{"formula": "Mo2S3Se", "sg": "P-3m1", "case": "V(S)^0 defect (site 1 of 3), vs. pure elements, 36 atoms/cell", "xc": "PET-OMat-S+D3(BJ) (machine-learned potential)", "E_f [eV]": 3.4}
{"formula": "AuCu2 intermetallic", "sg": "P-3m1", "xc": "PET-OMat-S (machine-learned potential)", "formation energy per atom [eV per atom]": 0.0}
{"formula": "NaAgH2F4", "sg": "C2/m", "case": "(010) surface, 8.8 Å thick", "xc": "DFT-LDA", "EA [eV]": 3.6}
{"formula": "PtSeTe", "sg": "P-3m1", "case": "(10-10) surface, 17.0 Å thick", "xc": "PW91", "remark": "doubtful: it includes the strain energy of another functional's geometry", "surface energy per unit area [J/m²]": 0.5}
{"formula": "rock-salt TiN", "sg": "Fm-3m", "case": "Sn substituting for Ti, 1 in 16", "xc": "DFT (PBEsol)", "electronic density of states near the Fermi level (within about 0.4 eV) [states/eV per atom]": 0.365}
{"formula": "alpha-lanthanum carbide", "case": "(001) surface, 16.3 Å thick", "xc": "r2SCAN meta-GGA", "mean nearest-neighbor separation [Å]": 1.720, "z_max − z_min of the slab's atomic positions [Å]": 14.38, "minimum atomic pair distance r_min [Å]": 1.284}
{"formula": "RhCo3Ni", "sg": "Imm2", "xc": "r2SCAN+rVV10", "electronic density of states near the Fermi level (within about 0.4 eV) [states/eV per atom]": 0.926, "spin polarisation near the Fermi level [%]": -62.83, "maximum atom-resolved spin moment [μB]": 1.950}
{"formula": "TiSiN2O", "sg": "Cm", "xc": "DFT (PBE)", "volume per atom [Å³ per atom]": 13}
{"formula": "3R-MoS2", "sg": "R3m", "xc": "r2SCAN+D3(BJ)", "calculated width of the largest electronic gap close to EF [eV]": 1.015, "calculated energy of the lowest unoccupied state relative to the highest occupied state [eV]": 1.015}
{"formula": "hafnium nickel stannide half-Heusler", "case": "(110) surface, 10.8 Å thick", "xc": "DFT (PBEsol)", "remark": "doubtful: it includes the strain energy of another functional's geometry", "surface energy per unit area [J/m²]": 2.2}
{"formula": "InAlPAs", "sg": "R3m", "case": "Sn(In) defect, at a (0001) biaxial strain of -1.5% (ordered structure's axes), site fraction 1/7", "xc": "PBE+U", "calculated width of the largest electronic gap close to EF [eV]": 0.682, "calculated energy of the lowest unoccupied state relative to the highest occupied state [eV]": 0.000}
{"formula": "titanium iridium oxide TiIrO4", "sg": "Cmmm", "xc": "MACE-MPA-0 (machine-learned potential)", "G_Hill [GPa]": 71.35, "Young's modulus E in the Hill approximation [GPa]": 192.0}